crystal & space group & functional & formation energy [eV per atom] \\
\hline
magnesium cadmium chloride MgCdCl₄ & C2/m & PBE+D3(BJ) & -1.60 \\